First-principles data

monoclinic Li<sub>3</sub>Al<sub>2</sub>GaO<sub>6</sub>(010) (space group #12), t<sub>film</sub> = 8.5 Å; r²SCAN; average nearest-neighbor distance ⟨d<sub>NN</sub>⟩: 1.881 Å; slab thickness between the outermost nuclei: 7.188 Å; minimum distance between any two atoms: 1.756 Å
AlHfN2F (space group P-6m2), (11-20) surface, 8.3 Å film; GGA-PBE; average nearest-neighbor distance ⟨d<sub>NN</sub>⟩: 1.865 Å; slab thickness between the outermost nuclei: 9.264 Å; minimum distance between any two atoms: 1.747 Å